Computed values

## VMoC in I-4m2, no. 119
PET-OMAD-S (machine-learned potential) results
lowest q = 0 optical phonon frequency ν_opt (minus sign if imaginary): 142.6 cm-1